Relaxed structures from a DFT study of these cases:
- a Ga dangling bond (backed by two As and one O) with Si in place of the Ga near the interface of Al2O3 on cation-terminated In0.5Ga0.5As(001)
- a Ga dangling bond (backed by two As and one O) near the interface of Al2O3 on cation-terminated In0.5Ga0.5As(001)

They can include metastable forms and reference structures, such as a clean host or a free molecule. Learned potentials proposed many of the starting structures, and made any amorphous part.

A periodic cell (Al58As48Ga27HIn28O98Si, charge +2), relaxed in r2SCAN:
261
Lattice="11.849 0 0 0 11.7451 0 0.4268 0.5867 31.418" pbc="T T T"
Ga 9.123 2.988 0.067
O 7.941 10.633 0.134
In 11.357 6.731 0.305
In 6.189 0.075 0.455
Si 2.682 3.503 0.821
Ga 2.891 9.23 0.933
Ga 9.024 9.337 0.871
As 4.488 4.792 1.543
As 10.273 4.69 1.585
As 7.634 1.832 1.708
As 7.584 7.475 1.764
As 1.687 1.693 1.853
As 1.53 7.498 1.85
As 10.617 10.829 1.913
As 4.459 10.668 2.009
Ga 9.023 0.373 3.232
In 5.971 3.25 3.179
In 11.849 3.313 3.209
Ga 8.95 6.056 3.245
Ga 3.006 6.1 3.271
In 6.006 8.98 3.301
In 0.095 9.139 3.376
Ga 3.105 0.361 3.467
As 7.664 10.535 4.631
As 10.327 1.821 4.732
As 1.678 4.64 4.717
As 7.571 4.658 4.713
As 4.357 7.576 4.726
As 10.311 7.578 4.692
As 4.49 1.826 4.795
As 1.721 10.578 4.805
In 6.078 0.232 6.178
In 11.921 0.318 6.212
Ga 3.054 3.224 6.242
Ga 8.955 3.237 6.215
In 6.008 6.145 6.207
In 0.088 6.163 6.193
Ga 3.056 9.089 6.245
Ga 8.971 9.073 6.164
As 7.6 7.642 7.643
As 10.326 10.546 7.623
As 7.625 1.736 7.658
As 1.685 1.762 7.673
As 4.413 4.689 7.671
As 10.338 4.687 7.652
As 1.68 7.625 7.664
As 4.447 10.553 7.654
Ga 3.059 0.276 9.119
Ga 8.987 0.263 9.125
In 6.018 3.209 9.136
Ga 3.05 6.154 9.126
Ga 8.978 6.168 9.104
In 11.91 9.092 9.129
In 11.924 3.22 9.156
In 6.01 9.085 9.16
As 4.415 1.743 10.581
As 10.345 1.719 10.598
As 1.67 4.721 10.58
As 7.624 4.708 10.567
As 4.421 7.581 10.594
As 10.341 7.594 10.59
As 1.667 10.567 10.561
As 7.625 10.552 10.59
Ga 3.037 3.24 12.009
Ga 8.992 3.239 12.03
Ga 3.005 9.051 11.988
Ga 8.965 9.05 12.047
In 6.057 0.313 12.055
In 11.941 0.262 12.102
In 6.049 6.15 12.102
In 11.941 6.156 12.114
As 4.4 10.512 13.362
As 1.661 1.836 13.49
As 7.634 1.827 13.503
As 4.415 4.66 13.497
As 10.317 10.49 13.508
As 10.361 4.647 13.557
As 7.656 7.6 13.586
As 1.669 7.662 13.563
Ga 3.081 0.285 14.746
Ga 8.997 0.303 14.896
Ga 3.058 6.134 14.939
In 5.987 9.148 14.909
In 5.971 3.204 15.025
In 11.935 3.227 15.121
Ga 9.021 6.076 15.072
In 11.807 9.001 15.085
As 1.62 10.712 16.198
As 4.502 1.475 16.333
As 7.466 10.776 16.305
As 4.502 7.569 16.385
As 10.376 1.585 16.498
As 7.653 4.551 16.529
As 1.776 4.724 16.488
As 10.38 7.443 16.688
Ga 2.906 9.066 17.406
Ga 8.76 9.122 17.496
Ga 3.078 2.922 17.619
In 6.428 6.452 17.79
In 0.445 0.488 18.006
Ga 8.889 2.831 18
O 1.528 8.018 18.142
In 6.094 0.402 18.276
In 0.502 6.201 18.301
O 7.381 8.174 18.388
O 1.631 2.132 18.573
O 7.861 1.509 18.918
O 4.35 3.347 18.934
H 9.659 3.714 19.017
O 2.815 10.042 19.081
O 8.754 10.175 19.12
O 3.38 6.038 19.505
O 4.349 0.716 19.594
Al 1.36 9 19.58
O 5.735 10.262 19.667
O 0.746 4.632 19.757
Al 4.592 4.856 19.775
O 6.088 5.841 19.787
Al 7.228 9.311 19.754
O 11.503 9.337 19.82
O 11.691 11.758 19.938
Al 1.173 2.965 20.058
Al 10.207 10.647 20.11
Al 4.051 10.8 20.132
O 11.818 6.97 20.466
Al 4.393 2.266 20.555
Al 8.047 1.49 20.732
O 11.495 2.502 20.819
O 6.3 2.222 20.894
O 2.289 8.339 20.939
Al 3.119 6.832 20.988
O 9.611 0.504 21.1
O 2.624 2.943 21.073
Al 0.491 5.523 21.238
O 7.217 8.227 21.197
Al 6.228 6.726 21.349
Al 11.025 8.348 21.325
O 4.774 4.048 21.369
O 9.616 9.567 21.421
O 8.595 3.112 21.494
Al 11.464 0.833 21.595
O 3.215 10.638 21.796
Al 10.326 3.29 21.93
Al 6.742 3.713 21.893
O 7.379 11.947 21.909
O 2.155 5.676 21.997
O 4.578 6.929 21.982
O 4.327 1.234 22.162
O 10.989 4.916 22.222
O 1.275 0.938 22.375
Al 3.111 4.086 22.417
O 6.954 5.458 22.361
O 9.913 7.4 22.463
Al 8.517 8.569 22.49
O 0.359 9.052 22.508
Al 2.179 9.264 22.46
Al 6.013 1.122 22.569
Al 9.017 11.499 22.786
Al 2.904 12.132 22.791
O 10.898 11.46 23.024
O 11.043 2.366 23.269
O 6.54 2.729 23.351
Al 10.29 6.023 23.465
O 1.644 3.752 23.588
O 2.92 8.112 23.619
O 4.182 4.741 23.719
O 8.568 9.981 23.672
Al 1.055 2.076 23.768
Al 3.857 6.569 23.77
O 7.645 7.692 23.842
Al 11.815 10.214 23.804
O 8.878 1.185 23.928
Al 7.274 5.997 24.054
O 1.789 10.319 24.076
O 6.193 0.491 24.346
O 8.966 5.185 24.252
O 2.824 1.276 24.353
O 11.752 6.358 24.442
Al 7.374 1.794 24.561
Al 1.205 5.121 24.673
O 5.32 6.822 24.721
Al 10.35 1.705 24.886
Al 8.198 8.941 25.088
Al 2.393 8.958 25.081
O 12.13 1.486 25.235
Al 5.067 4.589 25.247
O 2.635 5.997 25.212
O 11.009 9.53 25.216
O 6.814 4.776 25.263
O 6.367 9.546 25.381
O 9.479 7.559 25.609
Al 8.569 4.139 25.713
Al 11.391 7.741 25.709
O 10.282 3.385 25.833
Al 6.109 11.235 25.786
Al 3.713 1.411 25.864
Al 5.397 8.171 25.868
O 7.863 2.508 26.049
O 4.588 3.001 26.037
O 9.789 0.496 26.238
O 1.233 8.305 26.217
O 3.722 8.751 26.216
O 1.109 4.322 26.275
O 4.609 11.769 26.524
O 8.585 9.704 26.695
Al 10.287 10.497 26.66
Al 0.732 1.026 26.829
Al 2.639 5.225 26.918
O 4.527 5.336 26.895
O 12.112 11.141 27.014
O 2.418 1.401 27.145
Al 11.521 3.683 27.103
O 11.128 6.465 27.071
Al 9.362 6.622 27.086
O 6.541 7.503 27.106
O 6.987 12.011 27.172
Al 8.494 1.247 27.325
O 8.678 5.026 27.28
Al 2.602 8.12 27.588
Al 4.792 3.604 27.794
O 11.6 2.084 27.874
O 1.924 6.493 27.976
Al 7.607 8.858 28.02
Al 5.58 6.322 28.12
O 10.812 9.425 28.18
O 3.032 3.979 28.287
Al 5.526 11.878 28.342
O 4.161 7.563 28.422
O 4.85 1.996 28.525
O 8.814 2.621 28.525
O 6.217 4.561 28.51
Al 12.123 6.218 28.467
O 8.837 7.453 28.49
O 6.009 9.772 28.472
Al 12.202 10.392 28.573
Al 7.984 4.153 28.702
O 1.91 9.464 28.725
Al 3.179 1.457 28.754
O 12.103 4.464 28.764
O 9.292 12.003 28.757
O 3.822 11.598 29.11
Al 10.549 1.438 29.205
Al 9.972 8.486 29.437
Al 1.749 3.771 29.498
Al 5.174 8.565 29.456
O 8.407 9.5 29.521
O 11.82 11.777 29.635
O 6.186 7.113 29.737
O 11.4 7.164 29.7
Al 2.962 10.325 29.848
Al 8.153 11.178 29.792
O 6.592 12.036 29.831
O 2.01 2.074 29.916
O 8.364 4.687 30.405
O 10.71 2.345 30.732
O 4.128 9.269 30.671
O 2.261 4.616 31.001
O 10.458 8.884 31.147
In 7.226 6.3 31.295
O 2.14 10.863 31.299
In 0.777 0.83 31.383

A periodic cell (Al58As48Ga27HIn28O98Si, charge +2), relaxed in r2SCAN:
261
Lattice="11.849 0 0 0 11.7451 0 0.4268 0.5867 31.418" pbc="T T T"
In 0.411 0.075 0.011
Ga 9.174 3.128 0.087
O 7.867 10.599 0.116
In 11.396 6.743 0.293
In 6.151 0.085 0.434
Si 2.383 3.441 0.746
Ga 8.96 9.306 0.836
Ga 2.93 9.192 0.854
As 4.291 4.72 1.375
As 7.663 1.846 1.622
As 10.295 4.745 1.631
As 1.543 7.511 1.83
As 7.538 7.461 1.774
As 1.6 1.613 1.905
As 10.552 10.792 1.892
As 4.433 10.668 1.991
In 5.896 3.262 3.045
Ga 8.996 0.38 3.212
In 11.811 3.283 3.247
Ga 2.978 6.047 3.207
Ga 8.906 6.062 3.263
In 5.961 8.982 3.299
In 0.08 9.133 3.351
Ga 3.088 0.335 3.475
As 7.64 10.533 4.608
As 4.491 1.831 4.747
As 10.281 1.799 4.744
As 1.658 4.633 4.705
As 7.502 4.628 4.662
As 4.319 7.538 4.688
As 10.297 7.577 4.68
As 1.693 10.561 4.803
Ga 8.955 9.075 6.148
In 6.057 0.233 6.157
In 11.902 0.306 6.215
Ga 3.05 3.218 6.215
Ga 8.896 3.228 6.196
In 5.981 6.136 6.181
In 11.915 6.152 6.184
Ga 3.031 9.057 6.225
As 10.302 4.674 7.625
As 7.581 7.633 7.615
As 4.425 10.54 7.623
As 10.305 10.537 7.62
As 7.594 1.726 7.656
As 1.677 1.76 7.652
As 4.397 4.682 7.658
As 1.658 7.61 7.659
Ga 3.046 0.266 9.1
Ga 8.969 0.258 9.122
In 5.996 3.207 9.134
In 11.905 3.216 9.132
Ga 3.034 6.143 9.119
Ga 8.958 6.163 9.088
In 5.995 9.081 9.138
In 11.894 9.084 9.125
As 4.398 1.731 10.57
As 10.335 1.715 10.586
As 1.651 4.712 10.568
As 7.611 4.704 10.558
As 4.411 7.576 10.579
As 10.325 7.583 10.58
As 7.608 10.542 10.58
As 1.656 10.561 10.55
In 6.045 0.307 12.05
Ga 3.021 3.231 12.001
Ga 8.983 3.237 12.022
Ga 2.998 9.047 11.98
Ga 8.954 9.043 12.04
In 11.933 0.259 12.095
In 6.039 6.148 12.095
In 11.93 6.15 12.109
As 4.391 10.507 13.359
As 1.652 1.829 13.486
As 7.627 1.822 13.495
As 4.406 4.653 13.486
As 10.31 10.484 13.499
As 10.354 4.641 13.553
As 7.649 7.595 13.581
As 1.663 7.657 13.554
Ga 3.074 0.281 14.747
Ga 8.994 0.3 14.892
Ga 3.054 6.129 14.934
In 5.985 9.148 14.907
In 5.965 3.201 15.021
In 11.932 3.224 15.121
Ga 9.017 6.071 15.072
In 11.805 9.001 15.081
As 1.616 10.709 16.202
As 4.503 1.468 16.33
As 7.467 10.774 16.304
As 4.502 7.565 16.378
As 10.375 1.58 16.497
As 7.648 4.547 16.527
As 1.778 4.717 16.487
As 10.383 7.438 16.684
Ga 2.911 9.064 17.404
Ga 8.767 9.122 17.495
Ga 3.086 2.915 17.623
In 6.428 6.454 17.792
In 0.445 0.489 18.016
Ga 8.89 2.825 18.002
O 1.537 8.014 18.144
In 6.1 0.4 18.284
In 0.512 6.198 18.305
O 7.386 8.175 18.384
O 1.639 2.13 18.577
O 7.869 1.502 18.924
O 4.357 3.341 18.935
H 9.661 3.717 19.01
O 2.831 10.035 19.081
O 8.768 10.173 19.118
O 3.4 6.037 19.503
O 4.356 0.713 19.596
Al 1.376 8.994 19.584
O 5.75 10.264 19.67
O 0.766 4.634 19.758
Al 4.607 4.849 19.775
O 6.099 5.84 19.787
Al 7.242 9.308 19.755
O 11.523 9.342 19.825
O 11.69 11.766 19.946
Al 1.186 2.964 20.063
Al 10.218 10.647 20.116
Al 4.064 10.797 20.137
O 11.833 6.971 20.468
Al 4.407 2.259 20.566
Al 8.053 1.485 20.743
O 11.503 2.507 20.815
O 6.311 2.213 20.899
O 2.305 8.333 20.943
Al 3.141 6.828 20.988
O 9.615 0.501 21.114
O 2.633 2.94 21.085
Al 0.513 5.525 21.241
O 7.235 8.223 21.194
Al 11.043 8.351 21.329
O 4.791 4.039 21.367
Al 6.241 6.725 21.351
O 9.631 9.557 21.415
O 8.606 3.109 21.495
Al 11.464 0.846 21.612
O 3.229 10.631 21.797
Al 10.337 3.297 21.929
Al 6.751 3.704 21.897
O 7.387 11.943 21.927
O 2.174 5.674 21.994
O 4.594 6.941 21.987
O 4.342 1.22 22.168
O 11.012 4.917 22.221
O 1.284 0.932 22.38
Al 3.119 4.087 22.427
O 6.975 5.452 22.353
O 9.937 7.402 22.473
Al 8.535 8.566 22.489
O 0.377 9.063 22.513
Al 2.197 9.258 22.463
Al 6.025 1.114 22.595
Al 9.018 11.506 22.804
Al 2.913 12.123 22.801
O 10.9 11.465 23.041
O 11.049 2.348 23.254
O 6.561 2.722 23.358
Al 10.336 6.03 23.47
O 1.654 3.758 23.611
O 2.917 8.101 23.635
O 4.201 4.755 23.698
O 8.587 9.976 23.671
Al 1.075 2.076 23.773
Al 3.852 6.565 23.782
O 7.642 7.694 23.835
Al 11.844 10.232 23.804
O 8.871 1.18 23.964
Al 7.333 5.989 24.032
O 1.823 10.334 24.072
O 9.006 5.18 24.235
O 2.838 1.292 24.349
O 6.197 0.487 24.377
O 11.797 6.36 24.447
Al 7.363 1.8 24.6
Al 1.24 5.114 24.73
O 5.309 6.799 24.749
Al 10.362 1.69 24.881
Al 8.209 8.945 25.087
Al 2.431 8.982 25.093
O 12.136 1.479 25.232
Al 5.082 4.675 25.242
O 11.058 9.55 25.227
O 6.85 4.798 25.254
O 2.684 5.942 25.276
O 6.385 9.553 25.394
O 9.507 7.571 25.568
Al 8.586 4.144 25.695
Al 11.438 7.764 25.696
O 10.281 3.359 25.802
Al 6.11 11.237 25.836
Al 3.738 1.472 25.856
Al 5.425 8.165 25.878
O 4.667 3.038 25.987
O 7.865 2.527 26.087
O 1.278 8.308 26.222
O 3.76 8.767 26.219
O 9.806 0.506 26.277
O 1.086 4.316 26.326
O 4.617 11.826 26.549
O 8.622 9.706 26.691
Al 10.323 10.504 26.666
Al 0.786 1.059 26.825
O 4.575 5.353 26.935
Al 2.662 5.111 27.033
O 12.142 11.182 27.035
O 2.442 1.497 27.113
Al 11.472 3.688 27.093
Al 9.407 6.65 27.055
O 11.171 6.553 27.061
O 6.598 7.486 27.085
O 6.985 12.047 27.204
Al 8.501 1.257 27.34
O 8.775 5.031 27.251
Al 2.636 8.098 27.587
Al 4.899 3.661 27.749
O 11.645 2.103 27.902
O 1.963 6.458 28.009
Al 7.646 8.844 28.011
Al 5.634 6.333 28.118
O 10.85 9.454 28.188
O 3.14 3.81 28.26
Al 5.447 12.098 28.336
O 4.2 7.566 28.412
O 4.957 2.102 28.526
O 8.933 2.649 28.545
O 6.331 4.603 28.488
Al 12.148 6.236 28.453
O 8.882 7.449 28.479
O 6.084 9.731 28.456
Al 0.392 10.418 28.582
Al 3.134 1.916 28.733
Al 8.079 4.191 28.684
O 11.855 4.513 28.735
O 1.978 9.521 28.692
O 9.246 12.036 28.812
O 3.744 11.883 29.127
Al 10.535 1.452 29.179
Al 10.009 8.493 29.428
Al 5.212 8.578 29.427
O 8.449 9.491 29.515
O 6.209 7.122 29.737
O 11.46 7.205 29.694
O 11.755 11.784 29.671
Al 3.041 10.47 29.755
Al 8.073 11.15 29.761
O 6.533 12.037 29.826
O 1.852 2.101 29.986
Al 0.736 3.468 29.972
O 8.439 4.748 30.387
O 10.987 2.666 30.578
O 4.194 9.384 30.595
O 1.672 4.528 31.154
O 10.442 8.856 31.162
O 2.153 10.797 31.246
In 7.247 6.321 31.276

A periodic cell (Al58As48Ga27HIn28O98Si, charge +3, net moment 1 μB), relaxed in r2SCAN:
261
Lattice="11.849 0 0 0 11.7451 0 0.4268 0.5867 31.418" pbc="T T T"
Ga 9.152 2.957 0.074
O 7.904 10.503 0.094
In 11.427 6.774 0.329
In 6.215 0.049 0.432
Si 2.625 3.556 0.895
Ga 2.862 9.236 0.94
Ga 9.015 9.305 0.955
As 4.387 4.901 1.514
As 10.3 4.697 1.552
As 7.611 1.838 1.693
As 7.574 7.429 1.691
As 1.657 1.677 1.841
As 1.52 7.529 1.922
As 10.595 10.846 1.906
As 4.444 10.687 1.983
In 5.886 3.318 3.079
Ga 8.983 0.375 3.222
In 11.839 3.295 3.2
Ga 8.938 6.032 3.192
In 5.966 8.955 3.234
Ga 2.974 6.032 3.281
In 0.059 9.169 3.394
Ga 3.086 0.38 3.45
As 7.626 10.508 4.597
As 10.296 1.819 4.72
As 7.542 4.643 4.662
As 4.332 7.563 4.701
As 10.274 7.574 4.67
As 4.481 1.855 4.759
As 1.62 4.634 4.751
As 1.715 10.592 4.803
In 6.049 0.237 6.128
Ga 8.942 9.067 6.139
In 11.905 0.329 6.194
Ga 3.035 3.222 6.226
Ga 8.921 3.242 6.185
In 6 6.144 6.163
In 11.892 6.171 6.186
Ga 3.051 9.086 6.221
As 7.601 1.726 7.63
As 4.402 4.698 7.646
As 10.3 4.69 7.641
As 1.663 7.624 7.643
As 7.578 7.634 7.627
As 10.305 10.548 7.597
As 4.432 10.563 7.634
As 1.671 1.762 7.667
Ga 3.044 0.276 9.109
Ga 8.971 0.265 9.104
In 6.002 3.211 9.106
In 11.906 3.23 9.13
Ga 3.037 6.157 9.107
Ga 8.953 6.169 9.099
In 5.996 9.091 9.133
In 11.895 9.097 9.101
As 1.649 10.563 10.548
As 10.332 1.727 10.577
As 4.404 1.75 10.563
As 1.657 4.723 10.562
As 7.603 4.702 10.556
As 4.407 7.591 10.575
As 10.331 7.601 10.573
As 7.612 10.549 10.572
In 6.048 0.318 12.039
Ga 3.027 3.244 12.003
Ga 8.982 3.243 12.022
Ga 2.991 9.054 11.984
Ga 8.957 9.056 12.043
In 11.928 0.269 12.087
In 6.035 6.157 12.086
In 11.932 6.163 12.101
As 4.391 10.521 13.347
As 1.652 1.837 13.476
As 7.628 1.826 13.49
As 4.405 4.669 13.485
As 10.353 4.655 13.544
As 10.311 10.498 13.499
As 7.651 7.598 13.571
As 1.662 7.659 13.555
Ga 3.075 0.288 14.753
Ga 8.992 0.31 14.905
Ga 3.053 6.136 14.949
In 5.978 9.151 14.897
In 5.973 3.216 15.015
In 11.929 3.231 15.114
Ga 9.017 6.082 15.08
In 11.802 9.008 15.08
As 1.613 10.714 16.195
As 4.508 1.487 16.319
As 7.452 10.777 16.296
As 4.502 7.577 16.38
As 10.376 1.594 16.496
As 7.648 4.557 16.526
As 1.769 4.72 16.484
As 10.379 7.455 16.682
Ga 2.908 9.073 17.408
Ga 8.754 9.13 17.508
Ga 3.082 2.921 17.628
In 6.426 6.462 17.797
In 0.446 0.489 18.014
Ga 8.889 2.838 18.002
O 1.535 8.022 18.142
In 6.096 0.405 18.293
In 0.509 6.207 18.311
O 7.383 8.179 18.401
O 1.643 2.125 18.578
O 7.868 1.509 18.915
O 4.353 3.354 18.935
H 9.657 3.727 19.014
O 2.819 10.052 19.078
O 8.753 10.187 19.121
O 3.396 6.053 19.504
O 4.352 0.722 19.59
Al 1.366 9.008 19.58
O 5.74 10.271 19.675
O 0.767 4.627 19.75
Al 4.599 4.862 19.777
O 6.099 5.841 19.789
Al 7.232 9.317 19.77
O 11.504 9.33 19.809
O 11.7 11.75 19.942
Al 1.185 2.959 20.063
Al 10.213 10.643 20.113
Al 4.052 10.807 20.139
O 11.823 6.96 20.454
Al 4.4 2.274 20.557
Al 8.058 1.493 20.73
O 11.501 2.496 20.808
O 6.308 2.227 20.888
O 2.298 8.347 20.937
Al 3.134 6.843 20.99
O 9.619 0.501 21.1
O 2.634 2.949 21.082
Al 0.516 5.519 21.23
O 7.22 8.23 21.212
Al 11.03 8.338 21.314
O 4.787 4.054 21.37
Al 6.235 6.726 21.351
O 9.621 9.55 21.409
O 8.605 3.117 21.486
Al 11.469 0.831 21.601
O 3.215 10.644 21.802
Al 10.337 3.288 21.918
Al 6.75 3.722 21.887
O 7.388 11.952 21.905
O 2.17 5.682 21.991
O 4.59 6.939 21.988
O 4.338 1.236 22.155
O 11.014 4.911 22.211
O 1.278 0.946 22.372
Al 3.12 4.096 22.427
O 6.972 5.466 22.364
O 9.929 7.394 22.473
Al 8.53 8.566 22.49
O 0.361 9.044 22.494
Al 2.179 9.267 22.465
Al 6.024 1.132 22.56
Al 9.02 11.51 22.792
Al 2.909 12.147 22.785
O 10.9 11.45 23.025
O 11.05 2.37 23.26
O 6.548 2.737 23.345
Al 10.318 6.002 23.451
O 1.648 3.77 23.595
O 2.917 8.107 23.619
O 4.202 4.752 23.72
O 8.561 9.982 23.665
Al 1.064 2.087 23.767
Al 3.866 6.575 23.777
Al 11.803 10.188 23.799
O 8.889 1.201 23.925
O 7.694 7.69 23.873
Al 7.317 5.992 24.055
O 1.77 10.302 24.084
O 6.208 0.494 24.328
O 2.825 1.296 24.342
O 8.991 5.191 24.253
O 11.73 6.353 24.488
Al 7.385 1.808 24.555
Al 1.208 5.127 24.699
O 5.332 6.83 24.737
Al 10.362 1.734 24.887
Al 2.37 8.938 25.085
Al 8.255 8.93 25.094
O 12.137 1.508 25.233
O 2.652 5.996 25.216
O 10.973 9.492 25.199
Al 5.085 4.613 25.256
O 6.835 4.785 25.264
O 6.386 9.547 25.492
Al 8.587 4.152 25.725
O 10.297 3.409 25.842
O 9.424 7.563 25.824
Al 11.36 7.721 25.782
Al 6.076 11.265 25.767
Al 3.695 1.448 25.864
Al 5.386 8.155 25.895
O 4.582 3.031 26.041
O 7.869 2.507 26.053
O 9.807 0.518 26.223
O 1.215 8.3 26.237
O 3.715 8.744 26.207
O 1.129 4.323 26.296
O 4.59 11.802 26.506
O 8.604 9.801 26.64
Al 10.316 10.53 26.631
Al 0.728 1.047 26.83
Al 2.67 5.218 26.926
O 4.562 5.357 26.915
O 12.114 11.147 26.976
O 2.411 1.431 27.146
Al 11.532 3.713 27.131
O 11.143 6.446 27.147
O 6.598 7.569 27.163
O 6.981 11.977 27.167
Al 8.496 1.213 27.309
O 8.669 5.001 27.308
Al 9.374 6.589 27.291
Al 2.62 8.123 27.595
Al 4.816 3.618 27.807
Al 7.384 9.182 27.799
O 11.597 2.099 27.877
O 1.976 6.488 27.966
O 10.82 9.414 28.127
Al 5.61 6.333 28.168
O 3.056 3.981 28.314
O 4.193 7.575 28.412
Al 5.494 11.895 28.353
O 4.864 2.002 28.516
O 8.839 2.551 28.52
O 6.249 4.553 28.518
Al 12.194 6.244 28.515
O 5.853 9.866 28.456
Al 12.227 10.381 28.53
Al 8.002 4.077 28.706
O 1.944 9.489 28.691
O 9.307 11.936 28.734
Al 3.173 1.503 28.758
O 12.12 4.489 28.799
O 9.097 7.091 28.953
O 3.8 11.645 29.131
Al 10.53 1.422 29.183
O 8.341 9.419 29.307
Al 10.052 8.518 29.436
Al 1.763 3.794 29.536
Al 5.164 8.565 29.489
O 11.833 11.756 29.595
O 11.687 7.357 29.711
O 6.184 7.125 29.765
Al 8.162 11.111 29.765
O 6.622 12.018 29.805
O 2 2.092 29.924
Al 2.956 10.352 29.851
O 8.479 4.631 30.351
O 10.716 2.287 30.733
O 4.111 9.285 30.678
In 7.929 6.669 30.75
O 2.211 4.632 31.048
O 10.385 8.858 31.155
O 2.107 10.854 31.298
In 0.752 0.837 31.358
